DFT results

## hexagonal diamond silicon (P63/mmc, no. 194)
PET-OMat-S (machine-learned potential) results
transverse elastic wave velocity in the polycrystal: 5.267 km/s
ΘD (elastic): 634.7 K
observed: Si (Fd-3m): transverse speed of sound 5.84 km/s (approximate); Si (diamond, Fd-3m): Debye temperature 640 K (300 K)

## Ta (Im-3m)
PBEsol results
remark: doubtful
transverse elastic wave velocity in the polycrystal: 1.983 km/s
ΘD (elastic): 255.1 K
observed: transverse speed of sound 2.03 km/s, Debye temperature 240 K (bcc)

## titania (P42/mnm, no. 136), constrained to the SnO2 lattice
PBEsol results
transverse elastic wave velocity in the polycrystal: 4.650 km/s
ΘD (elastic): 664.1 K
observed: unstrained TiO2 (rutile, P42/mnm): transverse speed of sound 5.076 km/s (single crystal, 298 K, Hill average from single-crystal constants, Brillouin scattering), Debye temperature 760 K

## B3As2Sb (Imm2, no. 44)
revPBE+D3(BJ) results
transverse elastic wave velocity in the polycrystal: 4.533 km/s
ΘD (elastic): 605.5 K

## wurtzite boron phosphide (P63mc, no. 186)
r²SCAN results
transverse elastic wave velocity in the polycrystal: 7.682 km/s
ΘD (elastic): 1105 K
observed: BP (F-43m): Debye temperature 985 K

## Ga7P5As2 (R3m, no. 160)
PBE results
transverse elastic wave velocity in the polycrystal: 3.324 km/s
ΘD (elastic): 393.2 K

## Al3PAs2 (I-4m2, no. 119)
LDA results
transverse elastic wave velocity in the polycrystal: 3.580 km/s
ΘD (elastic): 425.5 K

## AlIn (R-3m)
r²SCAN results
transverse elastic wave velocity in the polycrystal: 0.945 km/s
ΘD (elastic): 115.7 K

## Sc4GaN5 (C2/m, no. 12)
PBEsol results
transverse elastic wave velocity in the polycrystal: 5.340 km/s
ΘD (elastic): 795.8 K

## Si2As2O (Cmc21, no. 36)
PBE results
transverse elastic wave velocity in the polycrystal: 2.866 km/s
ΘD (elastic): 339.8 K

## cubic cadmium telluride
r²SCAN results
transverse elastic wave velocity in the polycrystal: 1.583 km/s
ΘD (elastic): 161.4 K
observed: transverse speed of sound 1.7 km/s (zincblende, 300 K), Debye temperature 158 K

## ZrHf3O8 (P2/m, no. 10)
LDA results
transverse elastic wave velocity in the polycrystal: 3.512 km/s
ΘD (elastic): 507.9 K

## Na2NiO2 (I4/mmm, no. 139)
PBE results
transverse elastic wave velocity in the polycrystal: 1.861 km/s
ΘD (elastic): 232.0 K

## CuPt-ordered GaAlAs2 (R3m)
AM05 results
transverse elastic wave velocity in the polycrystal: 3.081 km/s
ΘD (elastic): 357.2 K

## TaW (Cmmm, no. 65)
rev-vdW-DF2 results
transverse elastic wave velocity in the polycrystal: 2.116 km/s
ΘD (elastic): 277.0 K

## Li2AgCl3 (Immm)
PBEsol results
transverse elastic wave velocity in the polycrystal: 2.103 km/s
ΘD (elastic): 268.2 K

## MgMnSeTe (Pmm2)
PBEsol results
remark: not the ground state
transverse elastic wave velocity in the polycrystal: 1.714 km/s
ΘD (elastic): 188.8 K

## rock-salt cadmium(II) oxide
optB88-vdW results
transverse elastic wave velocity in the polycrystal: 2.578 km/s
ΘD (elastic): 361.5 K
observed: Debye temperature 415 K (cubic)

## zinc-blende SnGe
SevenNet-l3i5 (machine-learned potential) results
transverse elastic wave velocity in the polycrystal: 1.683 km/s
ΘD (elastic): 184.0 K

## CsCl-type IrAl
PBE results
remark: doubtful: the smearing may have much effect on the result
transverse elastic wave velocity in the polycrystal: 2.619 km/s
ΘD (elastic): 365.0 K

## ZrNb (Cmmm, no. 65)
PBEsol results
transverse elastic wave velocity in the polycrystal: 1.718 km/s
ΘD (elastic): 215.9 K
observed: Nb0.5Zr0.5 (alloy, bcc, Im-3m): Debye temperature 238 K (calorimetric)

## SiGe (Imm2, no. 44)
PBEsol results
transverse elastic wave velocity in the polycrystal: 3.789 km/s
ΘD (elastic): 450.4 K

## scandium tantalate (Cmmm, no. 65)
PBE results
transverse elastic wave velocity in the polycrystal: 3.763 km/s
ΘD (elastic): 542.8 K

## SnSi9 (I-4)
GFN1-xTB (tight binding) results
transverse elastic wave velocity in the polycrystal: 3.998 km/s
ΘD (elastic): 468.6 K

## Sc2InAlN4 (Cmmm, no. 65)
PBE results
transverse elastic wave velocity in the polycrystal: 4.995 km/s
ΘD (elastic): 735.7 K